cubic CdTe(110)/tetragonal PbTiO3(100) | r²SCAN+rVV10 | work of separation 0.411 J/m² | shortest distance across 2.24 Å | interface dipole 0.668 eV
P2/c ZnWO4(010) on P2/c MgWO4(010) | r²SCAN+rVV10 | work of separation 1.54 J/m² | shortest distance across 2.14 Å | interface dipole 0.251 eV
P63mc BeO(10-10) on Fm-3m BaS(100), fit 2 | r²SCAN+rVV10 | work of separation 1.04 J/m² | shortest distance across 2.32 Å | interface dipole 1.27 eV
Pmc21 AlInN2(110) [wurtzite (10-10)] on R-3m RbPrSe2(10-11) | r²SCAN+rVV10 | work of separation 0.846 J/m² | shortest distance across 2.54 Å | interface dipole 0.940 eV